First-principles data

BiSbTe3 in R3m
functional: HSE06+D3
atomic volume: 31 Å3/atom

Mn16PdCr7O32 in P-1, no. 2
functional: HSE06
remark: the magnetic order is undecided
largest atom-resolved magnetic moment: 4.10 μ_B
Js: 0.08 T
FM stabilisation energy against the most favourable competing order: -35.8 meV per magnetic atom

LuMoO4 in P-1, no. 2
functional: r²SCAN
crystallographic density Dx: 7.42 g/cc
energy relative to the most stable decomposition products: 69 meV per atom
cohesive energy of the solid: 6.38 eV atom⁻¹

Y4ThPd15 in P4/mmm, no. 123, (113) facet
functional: r²SCAN
surface energy: 1.6 J/m²

Hf4C2O in C2/m, (001) surface
functional: r²SCAN
surface energy: 1.7 J/m²

TbTaO4 in C2/c, (010) surface
functional: the study of adsorption in HSE06 (starting from r2SCAN's structures)
E_ads of OH (HSE06): 2.25 eV

BaNi3Si2 in P63/mmc
functional: r²SCAN
crystallographic density Dx: 6.09 g/cc
energy relative to the most stable decomposition products: 41 meV per atom
cohesive energy of the solid: 4.72 eV atom⁻¹
density of states at the Fermi level: 0.59 per eV per atom

T2-MgAl2C2 in P-3m1, (0001) surface
functional: r2SCAN+rVV10
semilocal EA: 1.77 eV
ionization energy (IE) calculated with a semilocal XC functional: 3.87 eV

MgInF5 in C2/c, no. 15
functional: r²SCAN
modulus of elasticity in shear: 42 GPa
Young modulus: 109 GPa

Ba3SnO4 in P21/c
functional: r²SCAN
enthalpy of formation: -2.5 eV atom⁻¹

In2Ti5N3 in R-3m, no. 166
functional: r²SCAN
modulus of elasticity in shear: 108 GPa
Young modulus: 266 GPa

Sn2Sb2Te5 in P-3m1, no. 164
functional: LDA
crystallographic density Dx: 6.76 g/cc
energy relative to the most stable decomposition products: 1 meV per atom
density of states at the Fermi level: 0.00 per eV per atom

HfWSi in P-62m
functional: r²SCAN
theoretical band gap Eg: 0.0 eV

Ba3Sc4O9 in R-3, no. 148
functional: an optimally tuned hybrid with spin-orbit coupling
theoretical band gap Eg: 5.7 eV

BeGeAs2 in I-42d
functional: the study of doping limits (r2SCAN+rVV10, against HSE06's band edges)
n-type dopability limit below the conduction-band minimum (CBM): 0.13 eV
p-type pinning energy relative to the VBM: -0.47 eV

TaNi6Ga in P4/mmm, no. 123
functional: PBEsol
magnetic moment: 0.0 μB per atom